Computed values

compound & space group & theory & formation enthalpy [eV atom⁻¹] & experiment \\
\hline
lanthanum magnesium hexaaluminate (LaMgAl11O19) & P6_3mc, No. 186 & hybrid DFT (HSE06) & -3.19 & - \\
ZrGe16Si15S48 & P1, No. 1 & r²SCAN+rVV10 & -0.57 & - \\
BaCu2Ga & R-3m, No. 166 & DFT (r2SCAN) & -0.25 & - \\
ZrTe2Br2 & C2/m, No. 12 & HSE06+D3 & -1.06 & - \\
Sr3Ga2O6 & R-3c & DFT (r2SCAN) & -2.64 & - \\
ZrTi4N & C2/c, No. 15 & DFT-PBEsol & -0.68 & - \\
TeSe5 & C2, No. 5 & r²SCAN+rVV10 & -0.01 & - \\
CaCu9Si2 & I4_1/amd, No. 141 & DFT (r2SCAN) & -0.16 & - \\
CuZnGaSe3 & Cm, No. 8 & hybrid DFT (HSE06) & -0.70 & - \\
AcSb & Fm-3m, No. 225 & hybrid DFT (HSE06) & -1.47 & - \\
Ca3Pd2Cu & Pnma, No. 62 & DFT (r2SCAN) & -0.50 & - \\
CuGeAsS & R3m, No. 160 & HSE06+D3 & -0.26 & - \\
TbNiP2 & I-4m2, No. 119 & DFT (r2SCAN) & -1.16 & - \\
AlB2-type zirconium diboride & - & DFT (r2SCAN) & -1.06 & formation enthalpy -78 kcal/mol (single crystal, 298.15 K) \\
PuCo2B2 & I4/mmm & DFT (r2SCAN) & -0.40 & - \\
Mn3MoS6 & P-1, No. 2 & DFT (r2SCAN) & -0.82 & - \\